When Na2Tl12TiNb6O24 (C2/m) is calculated with r2SCAN with independent particles and HSE06's gap, the V_d is 14.6, the spread of the absorption onset energy E_onset between polarisations is 0.15 eV, the independent-particle electronic dielectric constant is 4.30, the photovoltaic efficiency limit for an absorber thickness of 500 nm is 1.1 % and the optical absorption coefficient α at 589 nm is 0.00 per μm.
We ran r2SCAN with independent particles and HSE06's gap on rhombohedral Tl₁₁Nb₃O₁₅Te (R3, #146) and found that its V_d is 14.7, its spread of the absorption onset energy E_onset between polarisations is 0.15 eV, its independent-particle electronic dielectric constant is 4.31, its photovoltaic efficiency limit for an absorber thickness of 500 nm is 1.5 % and its optical absorption coefficient α at 589 nm is 0.00 per μm.